DFT results

r2SCAN meta-GGA run on O₃VZn (space group P1̄), (010) facet, O termination above VO, from the bulk band edges finished: ionization potential (IP) = 5.12 eV
r²SCAN+rVV10 run on Hg₂MgTe₃ (space group Cc), (010) facet, Hg₂Te₂ termination above MgHgTe₂, from the bulk band edges finished: ionization potential (IP) = 5.43 eV
r2SCAN meta-GGA run on CrLa₂O₆ (space group C2/c), (310) facet, O termination above 4 O, from the bulk band edges finished: ionization potential (IP) = 6.76 eV
r2SCAN meta-GGA run on BCl₁₂Sc₇ (space group R3), (112̄0) facet, Cl termination above Cl, Cl and Sc, from the bulk band edges finished: ionization potential (IP) = 4.16 eV
HSE06 hybrid DFT run on Li₃PS₄ (space group Pmn2₁), (100) facet, Li termination above S, from the bulk band edges finished: ionization potential (IP) = 5.99 eV
HSE06 hybrid DFT run on ThTe2I2 (space group C2/m), (001) surface, ending in Te over 2 I, from the bulk band edges finished: ionization potential (IP) = 5.81 eV
r2SCAN meta-GGA run on AsRhS (space group Pca2₁), (100) facet, AsS termination above 2 Rh, from the bulk band edges finished: ionization potential (IP) = 5.74 eV
HSE06 hybrid DFT run on BeGeSb₂ (space group I4̄2d), (101) facet, half a layer of Sb termination above Be, from the bulk band edges finished: ionization potential (IP) = 4.43 eV
HSE06 hybrid DFT run on CaFSbZn (space group P4/nmm), (101) facet, Sb termination above ZnF, from the bulk band edges finished: ionization potential (IP) = 4.57 eV
r2SCAN meta-GGA run on Ba₂CoCu₂O₂S₂ (space group I4/mmm), (101) facet, half a layer of Ba termination above Cu, from the bulk band edges finished: ionization potential (IP) = 3.55 eV
r2SCAN meta-GGA run on scheelite-type KO₄Tc, (001) facet, 2 O termination above KTc, from the bulk band edges finished: ionization potential (IP) = 7.97 eV
r2SCAN meta-GGA run on NZP-type CdO₂₄P₆Zr₄, (101̄1) facet, O termination above O, P, O, O and Zr, from the bulk band edges finished: ionization potential (IP) = 8.99 eV
HSE06 hybrid DFT run on CoCr₄NiS₈ (space group F4̄3m), (310) facet, half a layer of S termination above Cr (out of NiCoCr₂), half a layer of S, half a layer of Cr₂S₄, half a layer of S, NiCoCr (out of NiCoCr₂), half a layer of S and Cr₂S₄, from the bulk band edges finished: ionization potential (IP) = 6.55 eV
HSE06 hybrid DFT run on Ag₂Ba₂CoO₂Se₂ (space group I4/mmm), (001) facet, half a layer of Se termination above 2 Ag, from the bulk band edges finished: ionization potential (IP) = 6.52 eV
HSE06 hybrid DFT run on AgCoO₄Pt (space group Imma), (110) facet, half a layer of Ag termination above O, from the bulk band edges finished: ionization potential (IP) = 6.03 eV
HSE06 hybrid DFT run on La2Zr2O7 (space group C2/m), (010) surface, ending in La over 2 O, from the bulk band edges finished: ionization potential (IP) = 6.15 eV